Task: estimate the r2SCAN result for the Mo-decorated (20-21)[1-210] symmetric tilt grain boundary in hcp Ru (replacing Ru, 4.18 solute atoms per nm²).
Answer: minimum Mo-Ru internuclear distance 2.69 angstrom, nearest-neighbor Mo-Mo distance (shortest) 2.70 angstrom, net Bader charge of the Mo solute atom 0.69 e and segregation-induced normal expansion of the grain boundary, relative to the undecorated boundary 0.04 angstrom

Q: What does r2SCAN give for Mo on the Ru site at the Σ3 (112)[1-10] symmetric tilt grain boundary of CsCl-type RuAl (with 1.15 solute atoms per square nanometre)?
A: The minimum Mo-Ru internuclear distance is 2.36 angstrom, the minimum Mo-Al internuclear distance is 2.62 angstrom, the net Bader charge of the Mo solute atom is -0.03 e and the segregation-induced normal expansion of the grain boundary, relative to the undecorated boundary is 0.02 angstrom.